Task: estimate the PBEsol+SOC result for L21 InPd2Mn (+1% biaxial strain in the (001) plane).
Answer: net spin moment 1.0 μB/atom

Q: What does SevenNet-l3i5 (machine-learned potential) give for Cd2Pd5Cu (space group I4/mmm, #139)?
A: The formation energy from the elements is -0.2 eV/atom.

Task: estimate the GGA-PBEsol result for Mg3BeS2Se2 (space group R3m, #160).
Answer: θ_D^el 308.3 K

Task: estimate the r²SCAN result for Zn5Hg3S6Te2 (space group P3m1, #156).
Answer: theoretical density 5.926 g/cm^3, average nearest-neighbour interatomic distance 2.421 Å, lattice parameter a 4.077 Å, cell length c 26.79 Å and average nearest-neighbor distance at the 4-coordinate Hg site 2.570 Å

Task: estimate the GGA-PBEsol result for MgPb2Si2O7 (space group P-42_1m, #113).
Answer: atomic volume 14 Å3/atom

Task: estimate the GGA-PBEsol result for Hg6Mg2S5Se3 (space group P3m1, #156).
Answer: atomic volume 26 Å3/atom

Task: estimate the r²SCAN-L result for PbCoRuO6 (space group P312, #149) (-2.25% uniaxial strain along [0001]).
Answer: net spin moment 0.1 μB/atom

Task: estimate the GGA-PBEsol result for VZr2Ge6 (space group C222, #21).
Answer: bulk elastic modulus 130 GPa

Task: estimate the PET-MAD-S 1.6 (machine-learned potential) result for Mg4Pd3In (space group P4/mmm) (+2.4% uniaxial strain along [001]).
Answer: atomic volume 17 Å3/atom

Task: estimate the PET-OMAD-S (machine-learned potential) result for ZrTa3Zn2 (space group Fmm2).
Answer: formation energy from the elements 0.0 eV/atom

Task: estimate the WC result for AgAu (space group R-3m, #166).
Answer: atomic volume 17 Å3/atom

Q: What does r²SCAN give for Pt2Co3W3 (space group Pmm2, #25)?
A: The atomic volume is 14 Å3/atom.